Q: What does PBEsol on HSE06 geometries give for scandium replacing magnesium next to scandium replacing magnesium in MgO (magnesium oxide) in Fm-3m (charge 0, spin 1, about D2h symmetry, nucleus: Sc with 6 O at 2.17 to 2.25 Å, part of the defect and with the most spin, mean of 2 alike) (remark: not checked against measurements; the sign means little, as η is near 1)?
A: The ⁴⁵Sc quadrupolar coupling constant CQ is 4.97 MHz.